compound  symmetry  case  method  remark  result
Si3H8(ads) → SiH3SiHSiH3(ads) + H(ads) on Si-terminated PtSi(011), axes b < a < c, at an Cl precoverage of 6.3 nm⁻²  -  A = 1.58 nm²  optB88-vdW//rev-vdW-DF2  the same calculation in rev-vdW-DF2 missed its lab check on clean surfaces' barriers; the surface itself rearranges  barrier height from the adsorbed reactant to the transition state 0.87 eV; reverse activation barrier from the separately adsorbed products 0.60 eV; ETS − E(gas-phase reactant) 0.35 eV
amorphous multicomponent oxide with In, Ga and Zn cations in a mole ratio of 1:1:4  -  Ga atom (with a share of the trapped electrons; neighbours O at 1.86, 1.88 and 1.96 Å; nearest metal Zn at 2.46 Å; 1.83 Å from the defect) at an O vacancy holding one H (charge -1; as H on metal; the missing O was bonded to 1 Ga and 2 Zn; nearest metals Zn at 1.4 Å, Ga at 1.8 Å, Zn at 2.0 Å, Zn at 3.4 Å and In at 3.6 Å)  HSE06 ΔSCF on r2SCAN geometries  not checked against measurements; a learned potential made the glass; it may ionize in a larger cell; metals trap two of the electrons, and in HSE06 such forms are almost never as stable as charge +1; without the cell's charged background, about 0.2 eV higher per unit of positive charge  Ga 2p core-level shift (CLS) from the mean Ga binding energy in the pristine film -1.36 eV
CuAu-ordered GaAlAs2  P-4m2  Ni on Ga's site, an ordered alloy, with the pure elements as reservoirs  HSE06  a hybrid suits this metal reservoir poorly; not checked against measurements  midgap formation energy 1.16 eV; thermodynamically stable charge state at EF = E_VBM + Eg/2 -1 e; charge-state 0 formation energy (EF at the VB maximum) 1.74 eV; charge-state -1 formation energy (EF at the VB maximum) 2.08 eV; charge-state -2 formation energy (EF at the VB maximum) 3.67 eV
4H-carborundum  P63mc  C_Si–V_Si complex, first defect on the hexagonal (h) and second on the cubic (k) Si site, net magnetic moment 3 μB when the charge is -1 and 2 μB when it is -2  HSE06  the spin is unsure; such values missed their lab check  PL FWHM (0 K, electron capture, initial charge -1) 0.34 eV; free-to-bound emission linewidth at 0 K (hole capture in charge state -2) 0.38 eV
molybdenite (moly disulfide)  P63/mmc  Re_Mo  DD-RSH-CAM  spin-orbit coupling matters here, and is left out; less sure for a partly filled d or f shell  (1+/0) level's depth below the conduction band minimum 0.46 eV
pristine Ag(111)  -  ordered monolayer of the alcohol C12H26O (R-OH → RO* + ½ H2, R = dodecyl)  optB88-vdW on rev-vdW-DF2 geometries  not checked against measurements; a small difference, which magnifies errors  incremental reaction energy per added molecule (3.97 → 4.63 nm⁻², negative if exothermic) -1.3 eV; incremental reaction energy per added molecule (4.63 → 5.56 nm⁻², negative if exothermic) -1.0 eV
the reaction ScCp2Cl(g) + 10 SiHCl3(g) → ScSi(s) + 6 SiCl4(g) + 3 SiCl2(g) + 5 C2H2(g) + 9/2 H2(g) + HCl(g)  -  -  RPBE//rev-vdW-DF2  this method missed its lab check, putting depositions too far uphill  reaction energy (electronic) 16.57 eV; reaction free energy at 200 °C with each gas at 1 bar 10.14 eV; reaction free energy at 300 °C with each gas at 1 bar 8.97 eV; reaction free energy at 400 °C with each gas at 1 bar 7.79 eV
amorphous InGaZnO4 (cooled at 3 K/ps)  -  Ga atom (bonded to 4 O at 1.82 to 1.88 Å) (the lower in coupling of 2 such), defect-free, quenched sample 6  HSE06 on r2SCAN geometries  such values missed their lab check; a learned potential made the glass; the sign means little, as η is near 1  quadrupole interaction constant C_Q of the ⁷¹Ga nucleus 11.1 MHz
amorphous In-Ga-Zn oxide (In:Ga:Zn = 3:2:1)  -  O atom (neighbours Zn at 2.08 Å (which has 4 O), In at 2.15 Å (6 O), In at 2.18 Å (6 O), In at 2.23 Å (6 O); 2.7 Å from the defect) at an O vacancy (charge +2; the missing O was bonded to 1 Ga and 3 Zn; nearest metals Zn at 2.4 Å, Zn at 2.5 Å, Zn at 2.6 Å, Ga at 2.7 Å and In at 3.1 Å), 1 eV broadening, energy scale calibrated to ZnO's measured peak  r2SCAN with a full core hole  such values missed their lab check; a learned potential made the glass  O K-edge onset energy (σ = 0.25 Mb) 531.60 eV; spectral centroid Ec of the oxygen K-edge absorption in the range 528 to 548 eV 538.15 eV; O K-edge XANES peak energy (peak 1 of 3) 533.0 eV; absorption peak position E_peak at the O K edge (peak 2 of 3) 535.1 eV; O K-edge absorption peak energy (3rd of 3 peaks) 537.4 eV
titanium-doped Hf0.5Zr0.5O2, antipolar orthorhombic phase (Pbca), dopant concentration 12.5% of cation sites  -  in-plane lattice fixed to the polar phase's (001) plane at +2% biaxial strain, most stable orientation of this phase, one Hf14Zr14Ti4O64 special quasirandom structure  r2SCAN+rVV10  -  effective CN of Ti 6.3; d_mean(Ti), bond length 2.051 Å; effective CN of Hf 6.8; d_mean(Hf), bond length 2.144 Å; effective CN of Zr 6.8; d_mean(Zr), bond length 2.157 Å
SiH(NMe2)3 adsorbed on bare TiN(111), ending in Ti  -  1.08 intact molecules per nm²  r2SCAN+rVV10  the slab's magnetism is unchecked; the slab's magnetism is probably much exaggerated; at best metastable, as a reacted form is lower in r2SCAN+rVV10  adsorbate net charge from Bader analysis -1.36 e; adsorbate-induced work-function shift, Δφ -1.56 eV; adsorbate spin magnetic moment from Hirshfeld partitioning (absolute value) 0.68 μB
metal-insulator-metal stack (amorphous HfO2, TaN(001) electrodes, O excess of 4.8 atoms/nm²)  -  O atom (bonded to 1 Hf at 1.98 Å and 3 Ta at 2.06 to 2.49 Å; 1.1 Å from the defect's centre; 1.2 Å outside the electrode's outer plane) at an N vacancy (0.3 Å outside the electrode's outer plane) in a stack  LAK ΔSCF on r2SCAN geometries  atoms' shifts narrowly missed their lab check; one small model of the interface; the stack has a lower, rebuilt form; includes a wider rearrangement of the stack; atoms move off their sites; the oxide's binding energies are probably too high  O 1s BE (vs. EF, calibrated to one measured line) 531.27 eV
a shorted capacitor of wurtzite Al0.67Sc0.33N (0001) between Ti-ended TiN(111) electrodes  -  8 cation planes thick, ordered alloy with zigzag chains of the rarer cation, rock-salt TiN strained to fit the film, abrupt single-domain model, with Sc in place of all the outermost cations at its top interface, polarized toward the top interface, planes counted from the interface that the polarization points away from  r2SCAN+rVV10  not checked against measurements; the electrode is strained by up to 5.6%  out-of-plane polar cation–anion displacement in cation layer 1 0.62 Å; out-of-plane polar cation–anion displacement in cation layer 2 0.51 Å; out-of-plane polar cation–anion displacement in cation layer 3 0.52 Å; out-of-plane polar cation–anion displacement in cation layer 4 0.53 Å; out-of-plane polar cation–anion displacement in cation layer 5 0.53 Å; out-of-plane polar cation–anion displacement in cation layer 6 0.51 Å
hafnium zirconate (HfZrO4)  Pc  C_O–H_i complex, O site, CN = 2 Hf + 2 Zr, ⟨d⟩ = 2.19 Å, M = 1 μB (q = 0) and 0 μB (q = -1), metastable geometry for q = 0  HISS  one charge is never the lowest (negative U); such barriers missed their lab check, and real ones can be far lower  classical barrier for electron capture at charge state 0 (configuration-coordinate diagram) 1.10 eV; ΔEb for e⁻ capture (Marcus), initial charge state 0 1.09 eV
quartz (silicon(IV) oxide)  P3221  Mg_Si–Cu_i complex, charge -1, atom: Mg with 4 O at 1.85 to 1.95 Å, part of the defect  HSE06 ΔSCF on r2SCAN geometries  such values missed their lab check, which had only other elements; the frozen core may make Mg's shifts 10 to 20% too large  Mg 2p XPS chemical shift vs. Mg on the Si site (q = -2) 1.47 eV
hydroxylated α-Al2O3(0001), with 15.3 bridging OH per nm²  -  reaction O-Si(OEt)3* + H2O → O-Si(OH)(OEt)2* + EtOH (co-reactant's ligand exchange; following O-H* + Si(OEt)4 → O-Si(OEt)3* + EtOH; the grafted Si is bonded to one O of the surface), simulation cell of area 1.37 nm²  HSE06-D3(BJ)//r2SCAN+rVV10  not checked against measurements  energy of adsorption of the unreacted species (exothermic taken as negative) -0.59 eV; reaction energy from separated reactants to separated products 0.08 eV; energy of the adsorbed products relative to the separated reactants, prior to desorption -0.47 eV; desorption energy of the gas-phase product 0.55 eV